AgYScAl (space group F-43m) by DFT-r2SCAN -> mean density of states in a window of roughly ±0.2 eV centred on EF 0.650 states/eV per atom, average vF 3.383 10⁵ m/s, polarization-averaged intraband plasma energy 3.189 eV, mean ρ0 × λ over crystal directions 19.57 10⁻¹⁶ Ω m²
MgCu4S3Te2 (space group R3m) by AM05 -> mean density of states in a window of roughly ±0.2 eV centred on EF 0.752 states/eV per atom